{"formula": "LaZrRh2", "sg": "P4/mmm", "xc": "DFT-r2SCAN", "N(E_F) [per eV per atom]": 0.71}
{"formula": "Tl3Mn2HfTe6", "sg": "C2/m", "xc": "r2SCAN+rVV10", "N(E_F) [per eV per atom]": 0.30}
{"formula": "VCr5Rh6", "sg": "Immm", "xc": "DFT-r2SCAN", "N(E_F) [per eV per atom]": 0.91}
{"formula": "Ba3Mg7Ge4", "sg": "C2/m", "xc": "DFT-r2SCAN", "N(E_F) [per eV per atom]": 0.32}
{"formula": "YbPdPb", "sg": "P-62m", "xc": "DFT-r2SCAN", "N(E_F) [per eV per atom]": 1.00}
{"formula": "CaY2Cu3", "sg": "P4/mmm", "xc": "DFT-r2SCAN", "N(E_F) [per eV per atom]": 0.61}
{"formula": "Ba4Pa3VO12", "sg": "Im-3m", "xc": "DFT-r2SCAN", "N(E_F) [per eV per atom]": 0.65}
{"formula": "LaYCo2Si4", "sg": "Pm", "xc": "DFT-r2SCAN", "N(E_F) [per eV per atom]": 0.40}
{"formula": "Cu2SnSe2S", "sg": "Cmc21", "xc": "DFT-r2SCAN", "N(E_F) [per eV per atom]": 0.006}
{"formula": "YScAl", "sg": "Cmcm", "xc": "DFT-r2SCAN", "N(E_F) [per eV per atom]": 0.81}
{"formula": "Sr2CdRuO6", "sg": "C2/m", "xc": "DFT-r2SCAN", "N(E_F) [per eV per atom]": 0.56}
{"formula": "Hf3RhIrCuAl3", "sg": "P-6", "xc": "DFT-r2SCAN", "N(E_F) [per eV per atom]": 0.24}
{"formula": "Au2Ga2Sn", "sg": "P63/mmc", "xc": "DFT-r2SCAN", "N(E_F) [per eV per atom]": 0.31}
{"formula": "CrPt12Al3", "sg": "P4/mmm", "xc": "DFT-r2SCAN", "N(E_F) [per eV per atom]": 0.89}
{"formula": "Ti6PdSn2", "sg": "P-62m", "xc": "DFT-r2SCAN", "N(E_F) [per eV per atom]": 0.65}
{"formula": "CaLaCu2", "sg": "P63/mmc", "xc": "DFT-r2SCAN", "N(E_F) [per eV per atom]": 0.90}
{"formula": "BaAuSn3", "sg": "I4mm", "xc": "DFT-r2SCAN", "N(E_F) [per eV per atom]": 0.23}
{"formula": "ScPd5Ga2", "sg": "I4/mmm", "xc": "DFT-r2SCAN", "N(E_F) [per eV per atom]": 0.23}
{"formula": "Ni5Pd2Pt2", "sg": "C2/m", "xc": "DFT-r2SCAN", "N(E_F) [per eV per atom]": 1.09}
{"formula": "alpha-elemental gallium", "xc": "DFT-r2SCAN", "N(E_F) [per eV per atom]": 0.16}
{"formula": "V2Pd6Pt", "sg": "C2/m", "xc": "DFT-r2SCAN", "N(E_F) [per eV per atom]": 0.87}
{"formula": "HfRhAu2", "sg": "P4/nmm", "xc": "DFT-r2SCAN", "N(E_F) [per eV per atom]": 0.45}
{"formula": "MgFe2NiC", "sg": "P4/mmm", "xc": "DFT-r2SCAN", "N(E_F) [per eV per atom]": 0.39}
{"formula": "Sc3Hf3MnSb2", "sg": "P-62m", "xc": "DFT-r2SCAN", "N(E_F) [per eV per atom]": 0.85}
{"formula": "ThPtAl", "sg": "P-62m", "xc": "DFT-r2SCAN", "N(E_F) [per eV per atom]": 0.33}
{"formula": "Cr3FeRh4", "sg": "I4/mmm", "xc": "DFT-r2SCAN", "N(E_F) [per eV per atom]": 0.94}
{"formula": "Sr2AuGa3Al4", "sg": "P-4m2", "xc": "DFT-r2SCAN", "N(E_F) [per eV per atom]": 0.25}
{"formula": "Sr3Ag4Ge2", "sg": "C2/m", "xc": "DFT-r2SCAN", "N(E_F) [per eV per atom]": 0.47}
{"formula": "LaIrGeN", "sg": "P4/nmm", "xc": "DFT-r2SCAN", "N(E_F) [per eV per atom]": 0.27}
{"formula": "MnNiCu14", "sg": "Amm2", "xc": "DFT-r2SCAN", "N(E_F) [per eV per atom]": 0.30}
{"formula": "Ru5Rh4", "sg": "I4/mmm", "xc": "DFT-r2SCAN", "N(E_F) [per eV per atom]": 0.87}
{"formula": "La2Pd3Zn4In", "sg": "P-4m2", "xc": "DFT-r2SCAN", "N(E_F) [per eV per atom]": 0.58}